crystal; symmetry; case; method; remark; result
otherwise H-terminated Si(001)-2×1; -; band of the umbrella of SnH3 bonded to Ge (one mode per cell) at the reacting site after the step SnH4(g) → SnH3* + H* (at the two atoms of one dimer (bare Ge and bare Ge)), in-plane cell area of 2.4 nm²; DFT (PBEsol); the product may have lower forms; harmonic vibrational wavenumber ν̃ 616 cm^-1
protonolysis reaction TiI₄(g) + H₂O₂(g) → Ti(OOH)I₃(g) + HI(g); -; -; ωB97X-D3(BJ); -; "molar activation entropy from infinitely separated reactants along the singlet reaction path at 1 bar and 298 K -159.4 J/(mol K); ZPVE term in the enthalpy barrier for the singlet channel with respect to infinitely separated reactants -9.5 kJ/mol"
fluorine-modified amorphous InGaZnO₄ (bare starting surface, 3.4 substitutions/nm², each replacing one O with 2 F); -; removal of one surface atom as InF3(g), surface area of 1.16 nm² per cell; rev-vdW-DF2//r2SCAN+rVV10; "not checked against measurements; a rebuilt layer, which a real surface needn't reach; an upper bound; one patch of a glass that a learned potential made"; removal energy of the most easily removed site found, with surface species providing any ligands 5.99 eV
otherwise H-covered Si(110); -; "reaction SiH2Cl* → SiH* + HCl(g) (elimination from an adsorbed fragment; the group's Cl leaves with one of its own H atoms) at two bonded surface atoms (Ge-SiH2Cl and Ge-H), 1.25 nm² cell"; r2SCAN+rVV10; not checked against measurements; "reaction energy with products at infinite separation 2.98 eV; reaction energy to the adsorbed products, before desorption 2.69 eV; desorption energy E_des (gaseous product) 0.29 eV"
Σ7 (41-50)[0001] symmetric tilt grain boundary in hcp Ru; -; -; RPBE; the same calculation in r2SCAN missed its lab check; interfacial energy of the grain boundary 1.870 J/m2
an isolated pair of neutral Xe and Ba atoms; -; lowest electronic state found, relative to the separate atoms; scalar-relativistic Hartree-Fock; not checked against measurements; "interaction potential at an internuclear distance of 3.75 Å 0.335 eV; interaction potential at an internuclear distance of 4 Å 0.244 eV; interaction potential at an internuclear distance of 4.4 Å 0.145 eV"
the gas-phase ion-pair formation e⁻ + InMe2(OSiMe3) → InMe2⁺ + OSiMe3⁻ + e⁻; -; -; PBE0-D3(BJ)//ωB97X-D3(BJ); not checked against measurements; thermodynamic threshold energy at 0 K 7.10 eV
gas-phase bond cleavage in SnHF₂⁻ yielding SnF₂ + H⁻; -; -; ωB97M-V//ωB97X-D3(BJ); not checked against measurements; dissociation energy D_0 3.05 eV
dissociation of Ta(NH)Br₄* into TaNBr₄* and H* on N-terminated ε-TaN(10-11); -; -; r2SCAN+rVV10//rev-vdW-DF2; the same calculation in rev-vdW-DF2 missed its lab check; barrier height from the adsorbed reactant to the transition state 1.06 eV
otherwise unpassivated Si(001)-(2×1); -; reaction H* + H* → H2(g) (recombinative desorption) at the two atoms of one dimer (Si-H and C-H), A = 2.36 nm² per surface cell; rev-vdW-DF2//r2SCAN+rVV10; not checked against measurements; "reaction energy with products at infinite separation 1.97 eV; reaction energy to the adsorbed products, before desorption 1.93 eV; desorption energy E_des (gaseous product) 0.05 eV"
Al(CH₃)₃* + RhCl(CO)₂* -> Al(CH₃)₃Cl* + Rh(CO)₂* on Al/Rh-terminated RhAl (110); -; -; rev-vdW-DF2; -; "Rh-Cl bond length in the transition state (breaking bond) 3.00 Å; d(Al–Cl) at the transition state for the incipient bond 3.36 Å; rigid-slab imaginary frequency at the first-order saddle point, given as a positive number 33 cm^-1; q_Bader(ads) at the TS -1.25 e; ZPE correction to Ea,fwd -0.01 eV"
amorphous In-Ga-Zn oxide (In:Ga:Zn = 1:1:2); -; "In atom (neighbours O at 2.10, 2.11, 2.12, 2.14 and 2.36 Å; nearest metal Ga at 3.22 Å; 4.22 Å from the defect) at an O vacancy holding one H (charge 0; as H on metal; the missing O was bonded to 1 In, 1 Ga and 2 Zn; nearest metals In at 2.0 Å, In at 2.0 Å, Zn at 2.1 Å, Ga at 2.6 Å and Zn at 3.3 Å)"; r2SCAN meta-GGA; "not checked against measurements; a learned potential made the glass; it may ionize in a larger cell; this method's Ga and In couplings were 30 to 70% too small in two measured radicals; the isotropic part lacks core polarization; this form is never the stable one in HSE06"; "isotropic hyperfine constant A_iso of ¹¹⁵In 173 MHz; ¹¹⁵In A-tensor principal value (smallest by absolute value) 171 MHz; ¹¹⁵In hyperfine interaction along the principal axis of second-strongest coupling 172 MHz; principal ¹¹⁵In hyperfine coupling constant of greatest magnitude 177 MHz"
dried amorphous SiO₂ with 1.4 × 10¹⁴ free OH/cm² and strained, exposed surface Si; -; "reaction O-H* + Ru(tmm)(CO)3 → O-Ru(CO)3(tmm·H)* (Ru(tmm)(CO)3 = tricarbonyl(trimethylenemethane)ruthenium) at a full inhibitor layer of aniline (bound by aniline → C6H6N* + H*; 1.4 per nm²), 10 Pa gas pressure, 1.45 nm² cell"; transition-state theory on rev-vdW-DF2//r2SCAN+rVV10; "not checked against measurements; a higher saddle may lie on the way; an unconfirmed saddle; one patch of a glass that a learned potential made; the product can fall back, so it assumes a further step that takes 1 s; the slab has a lower form; with estimated vibrations"; "log10(r_net / s⁻¹) per site at 150 °C, competing reactions neglected -9.7; log10(r_net / s⁻¹) per site at 250 °C, competing reactions neglected -10.4; log10(r_net / s⁻¹) per site at 350 °C, competing reactions neglected -11.0"
Pt (platinum); Fm-3m, #225; Pt-site In at the energy barrier top for 1/6[11-2] shear on (111); r2SCAN meta-GGA; -; "Q_Bader(In), site nearest the fault plane 1.15 e; nearest-neighbour distance of In at the site closest to the fault plane 2.789 Å; Bader charge on In in the bulk-like region far from the fault 1.17 e; shortest interatomic distance to In at a site far from the fault 2.796 Å; relaxation volume far from the fault 3.4 Å3"
wurtzite Al₀.₇₅Sc₀.₂₅N containing 8.33 at.% lanthanum relative to total cations; -; film orientation (0001), +2% biaxial strain, Al₃₂Sc₁₂La₄N₄₈ simulation cell, one quasi-random structure; HSE06 on r2SCAN+rVV10 geometries; this method missed its lab check; theoretical E_gap (counting any defect levels) 3.65 eV
surface reaction CO* → C* + O* over the Al-terminated (110) plane of Al₃Ta; -; -; harmonic transition-state theory on rev-vdW-DF2; this method missed its lab check on barriers; "decadic logarithm of the forward rate coefficient in s⁻¹ at 200 °C 4.2; decadic logarithm of the forward rate coefficient in s⁻¹ at 300 °C 5.5; decadic logarithm of the forward rate coefficient in s⁻¹ at 400 °C 6.5; log10 of the reverse rate constant in s⁻¹ at 300 °C, per site at unit coverages -0.4; log10 of the reactive sticking probability at 300 °C -2.4"
the gas-phase ligand exchange IrF6 + SiH(CH3)3 → IrHF5 + SiF(CH3)3; -; -; PBE0-D3(BJ)//ωB97X-D3(BJ); "not checked against measurements; strong spin-orbit coupling is left out"; enthalpy change from reactants to products at 298 K -160.4 kJ/mol
amorphous mixed oxide of indium, gallium and zinc in the atomic proportions 2:2:1; -; "In atom (bonded to 6 O; 2.86 Å from the defect) at interstitial H (charge +1; as a hydroxyl; nearest metals Ga at 2.4 Å, Zn at 2.5 Å, Ga at 2.5 Å, Ga at 2.8 Å and In at 2.9 Å)"; LAK on r2SCAN geometries; "such values missed their lab check, which had only other elements; a learned potential made the glass; includes a lasting rearrangement of the glass"; ¹¹⁵In nuclear quadrupole coupling constant (C_Q) 214 MHz
amorphous Si₂N₂O surface with 1.7 NH₂/nm², 3.4 OH/nm² and 3.4 NH/nm²; -; "etch step (*NH)(*O)SiF2 + H2O(g) → (*NH)SiF2(OH) + *OH (H2O breaking the Si-O back bond; once the site has reacted with 1 HF), at the Si that starts bonded to F at 1.58, F at 1.60, O at 1.62 and N at 1.68 Å, whose 1.62 Å bond breaks, 1.18 nm² cell"; HSE06-D3(BJ)//r2SCAN+rVV10; "its edge-sharing tetrahedra may be unusually reactive; one patch of a glass that a learned potential made; one site of one small amorphous model; the surface is metastable, as it has a lower form"; theoretical band gap of the thin slab with adsorbed products, including surface states 5.20 eV
Mo(NH₂)(OH)*-to-Mo(H₂O)(NH)* conversion on Mo/N-terminated beta-Mo₂N(001); -; -; harmonic transition-state theory on RPBE//rev-vdW-DF2; -; log10 of the reverse rate constant in s⁻¹ at 300 °C 9.9
gas-phase reaction Ti(NEt2)4 + H2 → TiH(NEt2)3 + HNEt2; -; -; transition-state theory on r2SCAN-D4//PBE0-D3(BJ); not checked against measurements; "log10 of the reaction frequency per molecule (s⁻¹) in 100 Pa of co-reactant at 200 °C -8.6; log10 of the reaction frequency per molecule (s⁻¹) in 100 Pa of co-reactant at 300 °C -6.6; log10 of the reaction frequency per molecule (s⁻¹) in 100 Pa of co-reactant at 400 °C -5.1"
Ruddlesden-Popper Sr₂TiO₄ supercell (4 f.u.) in which Ca replaces 1 of the Sr atoms; -; stress-free, space group Cm, the ideal Ruddlesden-Popper cell's axes a ≤ b; DFT (PBEsol); the same calculation in PBEsol on the r2SCAN+rVV10 structure missed its lab check; "ε∞,aa 5.13; high-frequency relative permittivity ε∞ in the b direction 5.12; cc component of the high-frequency dielectric tensor ε∞ 4.83"
Co (cobalt); Fm-3m, #225; H in an interstitial position, FM order, global-minimum site, CN(H–Co) = 6; RPBE; -; "Bader charge on H -0.28 e; QTAIM atomic basin volume of H 2.8 Å3; μ(H) 0.02 μB; defect-induced change in the total magnetic moment -0.8 μB"
the reaction Ti(C2H5)Cl3* → TiCl3* + C2H5* on Al-terminated γ-TiAl(110); -; -; r2SCAN+rVV10//rev-vdW-DF2; "this method puts whole depositions too far uphill; the energy of spin polarization is rev-vdW-DF2's; the slab's lower magnetic state isn't used"; surface reaction energy ΔE, each adsorbate in its own cell 0.51 eV